Simulation summary

Compound, Symmetry, Functional, Magnetic moment per atom [μB per atom]
cubic cesium hexachloroniobate(V) (CsNbCl₆), F-43m, r2SCAN, 0.00
cubic KMoO₃, Pm-3m, r²SCANh, 0.00